Computed values

Calculations on the H3PO4-assisted Si(NH2)3-NHSiH3 + H2O reaction (aqueous Si–N cleavage, silicon nitride cluster model) (extra explicit waters: 3, etchant: 1 M, mechanism: associative) with r²SCAN-D4/SMD//B3LYP-D4 (remark: this method missed its lab check; probably overstates the barrier, as another protonated group would leave first; a lower path may exist; ωB97M-V's Si-N barriers are far below those from measured etch rates) yield a Gibbs energy of activation at 25 °C taken as the largest increase from the reactants or any preceding minimum of 36.0 kJ/mol and a decadic logarithm of the Eyring–Polanyi rate per bond in s⁻¹ at 25 °C with etchant at 1 mol dm⁻³ of 6.5.

Calculations on the wet-etch step in which aqueous HF2⁻ breaks the Ti-O bond of the TiO2 cluster model TiF3-OTi(OH)3 (3 further explicit waters, etchant at 1 mol/L, a second alternative to the lowest path found, a path on which the metal first binds the new group) with ωB97M-V/C-PCM//B3LYP-D4 (remark: this method missed its lab check; the metal has fewer neighbors than in many solids, so may react far more easily than its film; the metal may hold too few waters; ωB97M-V's barriers on metals are below measured ones; forms with a further bridge, which can be much lower, were left out) yield a Gibbs energy of activation at 25 °C taken as the largest increase from the reactants or any preceding minimum of 78.5 kJ/mol.

Calculations on Ge-Si bond oxidation in an aqueous medium with H2SO5 as the oxidizing agent (SiGe represented by a GeH2(OH)-SiH3 cluster) (3 additional explicit water molecules, 1 M preassociated etchant, stepwise oxidation) with ωB97M-V/C-PCM//B3LYP-D4 (remark: this method missed its lab check; ωB97M-V's barriers for Ge and SiGe are far above those from measured etch rates) yield a Gibbs energy of activation at 25 °C taken as the largest increase from the reactants or any preceding minimum of 82.5 kJ/mol and a log10 of the Eyring rate constant per bond (s⁻¹) at 25 °C and 1 M preassociated etchant of -1.7.

With PBE0-D3(BJ)/SMD//B3LYP-D4, we obtain for Ge–Ge bond oxidation in GeH2(GeH3)-GeH3 (a germanium cluster model) by H2O2 in aqueous solution (concerted (one-step) oxidation with 1 M etchant and no further explicit water molecules) (remark: this method missed its lab check; a closed shell was kept, though an open one is lower; B3LYP-D4 and ωB97M-V disagree, so the saddle may be misplaced; ωB97M-V's barriers for Ge and SiGe are far above those from measured etch rates) a Gibbs energy of activation at 25 °C taken as the largest increase from the reactants or any preceding minimum of 158.0 kJ/mol and a decadic logarithm of the Eyring–Polanyi rate per bond in s⁻¹ at 25 °C with etchant at 1 mol dm⁻³ of -14.9.

Calculations on the GeH(SiH3)2-H cluster modelling SiGe, with its Ge-H bond oxidized by H2O2 + NH3 in aqueous solution (concerted oxidation pathway, 3 extra explicit waters, 1 mol L⁻¹ pre-associated etchant) with r²SCAN-D4/SMD//B3LYP-D4 (remark: this method missed its lab check; B3LYP-D4 and ωB97M-V disagree, so the saddle may be misplaced; ωB97M-V's barriers for Ge and SiGe are far above those from measured etch rates) yield a Gibbs energy of activation at 25 °C taken as the largest increase from the reactants or any preceding minimum of 99.0 kJ/mol and a log10 of the Eyring rate constant per bond (s⁻¹) at 25 °C and 1 M preassociated etchant of -4.6.

With LC-ωPBE-D3(BJ)/SMD//B3LYP-D4, we obtain for the aqueous cleavage of the Si-O bond of Si(OH)3-OB(OH)3⁻ (a cluster model of borosilicate glass) by H3PO4 with H3O⁺ (reactants plus 3 explicit H2O, preformed etchant complex conc. 1 M, associative mechanism, alt. to lowest path found) (remark: this method missed its lab check) a Gibbs energy of activation at 25 °C taken as the largest increase from the reactants or any preceding minimum of 58.3 kJ/mol.

Calculations on the cleavage of the Si–O bond by H3PO4 in water for the Si(OSiH3)2(OCH3)-OSiH3 cluster model of SiO2 (associative alternative to the lowest reaction path identified, at 1 M etchant with 3 more explicit waters) with LC-ωPBE-D3(BJ)/SMD//B3LYP-D4 (remark: this method missed its lab check) yield a Gibbs energy of activation at 25 °C taken as the largest increase from the reactants or any preceding minimum of 71.1 kJ/mol.

Calculations on the aqueous cleavage of the Si-N bond of SiF3-NHSi(NH2)3 (a cluster model of silicon nitride) by water (helped by H3PO4) (3 further explicit waters, etchant at 1 mol/L, associative path) with PBE0-D3(BJ)/SMD//B3LYP-D4 (remark: this method missed its lab check; ωB97M-V's Si-N barriers are far below those from measured etch rates) yield a Gibbs energy of activation at 25 °C taken as the largest increase from the reactants or any preceding minimum of 20.2 kJ/mol and a decadic logarithm of the Eyring–Polanyi rate per bond in s⁻¹ at 25 °C with etchant at 1 mol dm⁻³ of 9.3.

Calculations on H3O⁺-mediated Ga–O bond hydrolysis in GaCl2(H2O)–OGa(OH)2(H2O) (Ga2O3 cluster model) in aqueous solution (microsolvated by 3 additional H2O, c(etchant) = 1 mol/L, bond hydrolysis) with ωB97M-V/SMD//B3LYP-D4 (remark: this method missed its lab check; the metal has fewer neighbors than in many solids, so may react far more easily than its film; the metal may hold too few waters; ωB97M-V's barriers on metals are below measured ones; forms with a further bridge, which can be much lower, were left out) yield a Gibbs energy of activation at 25 °C taken as the largest increase from the reactants or any preceding minimum of 27.3 kJ/mol and a decadic logarithm of the Eyring–Polanyi rate per bond in s⁻¹ at 25 °C with etchant at 1 mol dm⁻³ of 8.0.

Calculations on wet-etch cleavage of the Si-C bond of SiF3-C2H5 by HF2⁻ in water (cluster stand-in for an as-deposited or plasma-exposed low-k film) (associative alternative to the lowest reaction path identified, at 1 M etchant with 3 more explicit waters) with ωB97M-V/SMD//B3LYP-D4 (remark: this method missed its lab check) yield a Gibbs energy of activation at 25 °C taken as the largest increase from the reactants or any preceding minimum of 121.2 kJ/mol.

Calculations on the H3PO4-assisted hydrolysis of the Si–Si bond in the silicon cluster model SiHF2-SiH3 in aqueous solution (extra explicit waters: 3, etchant: 1 M, mechanism: associative) with ωB97M-V/C-PCM//B3LYP-D4 (remark: this method missed its lab check) yield a Gibbs energy of activation at 25 °C taken as the largest increase from the reactants or any preceding minimum of 110.9 kJ/mol and a decadic logarithm of the Eyring–Polanyi rate per bond in s⁻¹ at 25 °C with etchant at 1 mol dm⁻³ of -6.6.

Calculations on Si–H oxidation in Si(SiH3)3–H (Si cluster model) by H2O2(aq) (stepwise oxidative pathway, 1 M etchant, 4 added explicit waters) with PBE0-D3(BJ)/SMD//B3LYP-D4 (remark: this method missed its lab check) yield a Gibbs energy of activation at 25 °C taken as the largest increase from the reactants or any preceding minimum of 131.2 kJ/mol and a decadic logarithm of the Eyring–Polanyi rate per bond in s⁻¹ at 25 °C with etchant at 1 mol dm⁻³ of -10.2.

With ωB97M-V/SMD//B3LYP-D4, we obtain for the aqueous cleavage of the Y-O bond of YF2(H2O)-OY(OH)2(H2O) (a cluster model of Y2O3) by HCl (3 further explicit waters, etchant at 1 mol/L, its parts already together, an alternative to the lowest path found, a path on which the metal first binds the new group) (remark: this method missed its lab check; the metal has fewer neighbors than in many solids, so may react far more easily than its film; the metal may hold too few waters; ωB97M-V's barriers on metals are below measured ones; forms with a further bridge, which can be much lower, were left out) a Gibbs energy of activation at 25 °C taken as the largest increase from the reactants or any preceding minimum of 59.9 kJ/mol.

With LC-ωPBE-D3(BJ)/SMD//B3LYP-D4, we obtain for the aqueous cleavage of the Ga-O bond of [Ga(OH)3-OSi(OH)3]⁻ (a cluster model of a silicate of Ga) by OH⁻ (3 further explicit waters, etchant at 1 mol/L, hydrolysis) (remark: this method missed its lab check; continuum solvation is poor at so high a charge; the metal has fewer neighbors than in many solids, so may react far more easily than its film; the metal may hold too few waters; ωB97M-V's barriers on metals are below measured ones; forms with a further bridge, which can be much lower, were left out) a Gibbs energy of activation at 25 °C taken as the largest increase from the reactants or any preceding minimum of 33.4 kJ/mol and a decadic logarithm of the Eyring–Polanyi rate per bond in s⁻¹ at 25 °C with etchant at 1 mol dm⁻³ of 6.9.

Calculations on H3O⁺-mediated Ti–O bond hydrolysis in Ti(OH)3–OTi(OH)3 (TiO2 cluster model) in aqueous solution (microsolvated by 2 additional H2O, c(etchant) = 1 mol/L, bond hydrolysis) with LC-ωPBE-D3(BJ)/SMD//B3LYP-D4 (remark: this method missed its lab check; the metal has fewer neighbors than in many solids, so may react far more easily than its film; the metal may hold too few waters; ωB97M-V's barriers on metals are below measured ones; forms with a further bridge, which can be much lower, were left out) yield a Gibbs energy of activation at 25 °C taken as the largest increase from the reactants or any preceding minimum of 34.2 kJ/mol and a decadic logarithm of the Eyring–Polanyi rate per bond in s⁻¹ at 25 °C with etchant at 1 mol dm⁻³ of 6.8.

With PBE0-D3(BJ)/SMD//B3LYP-D4, we obtain for the aqueous cleavage of the Ga-N bond of GaCl2(H2O)-NHGa(OH)2(H2O) (a cluster model of GaN) by HF2⁻ (3 further explicit waters, etchant at 1 mol/L, a path on which the metal first binds the new group) (remark: this method missed its lab check; the metal has fewer neighbors than in many solids, so may react far more easily than its film; the metal may hold too few waters; ωB97M-V's barriers on metals are below measured ones; forms with a further bridge, which can be much lower, were left out) a Gibbs energy of activation at 25 °C taken as the largest increase from the reactants or any preceding minimum of 52.6 kJ/mol and a decadic logarithm of the Eyring–Polanyi rate per bond in s⁻¹ at 25 °C with etchant at 1 mol dm⁻³ of 3.6.

With ωB97M-V/SMD//B3LYP-D4, we obtain for the aqueous cleavage of the Sn-O bond of SnF3-OSn(OH)3 (a cluster model of SnO2) by HF (3 further explicit waters, etchant at 1 mol/L, a path on which the metal first binds the new group) (remark: this method missed its lab check; the metal has fewer neighbors than in many solids, so may react far more easily than its film; the metal may hold too few waters; ωB97M-V's barriers on metals are below measured ones; forms with a further bridge, which can be much lower, were left out) a Gibbs energy of activation at 25 °C taken as the largest increase from the reactants or any preceding minimum of 69.2 kJ/mol and a decadic logarithm of the Eyring–Polanyi rate per bond in s⁻¹ at 25 °C with etchant at 1 mol dm⁻³ of 0.7.

With PBE0-D3(BJ)/SMD//B3LYP-D4, we obtain for the aqueous oxidation of the Ge-Ge bond of GeH(GeH3)(OH)-GeH3 (a cluster model of germanium) by H2SO5 (3 further explicit waters, etchant at 1 mol/L, its parts already together, an alternative to the lowest path found, one-step oxidation) (remark: this method missed its lab check; ωB97M-V's barriers for Ge and SiGe are far above those from measured etch rates) a Gibbs energy of activation at 25 °C taken as the largest increase from the reactants or any preceding minimum of 89.9 kJ/mol.

With LC-ωPBE-D3(BJ)/SMD//B3LYP-D4, we obtain for the wet-etch step in which aqueous HF2⁻ breaks the Si-Ge bond of the SiGe cluster model Si(GeH3)(SiH3)(OH)-GeH3 (extra explicit waters: 3, etchant: 1 M, mechanism: associative) (remark: this method missed its lab check; ωB97M-V's barriers for Ge and SiGe are far above those from measured etch rates) a Gibbs energy of activation at 25 °C taken as the largest increase from the reactants or any preceding minimum of 81.8 kJ/mol and a decadic logarithm of the Eyring–Polanyi rate per bond in s⁻¹ at 25 °C with etchant at 1 mol dm⁻³ of -1.5.

With ωB97M-V/SMD//B3LYP-D4, we obtain for the aqueous cleavage of the Si-N bond of Si(OPO(OH)2)(OH)2-NHSiH3 (a cluster model of nitride in phosphoric acid) by water (helped by NH3) (extra explicit waters: 3, etchant: 1 M, mechanism: associative) (remark: this method missed its lab check; ωB97M-V's Si-N barriers are far below those from measured etch rates) a Gibbs energy of activation at 25 °C taken as the largest increase from the reactants or any preceding minimum of 53.1 kJ/mol and a decadic logarithm of the Eyring–Polanyi rate per bond in s⁻¹ at 25 °C with etchant at 1 mol dm⁻³ of 3.5.

Calculations on the aqueous cleavage of the Si-O bond of Si(CF3)(OH)2-OSiH3 (a cluster model of a low-k film or a silane's monolayer) by HF with H3O⁺ (3 further explicit waters, etchant at 1 mol/L, its parts already together, associative path) with LC-ωPBE-D3(BJ)/SMD//B3LYP-D4 (remark: this method missed its lab check) yield a Gibbs energy of activation at 25 °C taken as the largest increase from the reactants or any preceding minimum of 44.2 kJ/mol and a log10 of the Eyring rate constant per bond (s⁻¹) at 25 °C and 1 M preassociated etchant of 5.1.

With LC-ωPBE-D3(BJ)/SMD//B3LYP-D4, we obtain for the aqueous cleavage of the Si-C bond of SiF3-CH2SiH3 (a cluster model of SiC or SiCO) by OH⁻ with N(CH3)4⁺ (reactants plus 3 explicit H2O, preformed etchant complex conc. 1 M, associative mechanism) (remark: this method missed its lab check) a Gibbs energy of activation at 25 °C taken as the largest increase from the reactants or any preceding minimum of 141.8 kJ/mol and a log10 of the Eyring rate constant per bond (s⁻¹) at 25 °C and 1 M preassociated etchant of -12.1.

With DLPNO-CCSD(T)/CBS//B3LYP-D4 plus ωB97M-V/SMD solvation, we obtain for the oxidation of the Si-Si bond in the silicon cluster model SiH(SiH3)2-SiH3 by H2O2 in aqueous solution (concerted (one-step) oxidation with 1 M etchant and no further explicit water molecules) (remark: this method missed its lab check; another saddle is lower in this method) a Gibbs energy of activation at 25 °C taken as the largest increase from the reactants or any preceding minimum of 170.7 kJ/mol and a decadic logarithm of the Eyring–Polanyi rate per bond in s⁻¹ at 25 °C with etchant at 1 mol dm⁻³ of -17.1.

With ωB97M-V/C-PCM//B3LYP-D4, we obtain for the aqueous cleavage of the Si-O bond of Si(OSiH3)(OH)2-OSiH3 (a cluster model of SiO2) by H3PO4 (6 further explicit waters, etchant at 1 mol/L, associative path) (remark: this method missed its lab check) a Gibbs energy of activation at 25 °C taken as the largest increase from the reactants or any preceding minimum of 80.5 kJ/mol and a decadic logarithm of the Eyring–Polanyi rate per bond in s⁻¹ at 25 °C with etchant at 1 mol dm⁻³ of -1.3.